DFT results

Calculations on CH3NC adsorbed on Ir(111) with rev-vdW-DF2 yield a d_min(C–Ir), adsorbate C to surface Ir of 1.89 angstrom, a max. C-N bond length (adsorbate) of 1.41 angstrom and a d_C–H of the adsorbed species of 1.10 angstrom.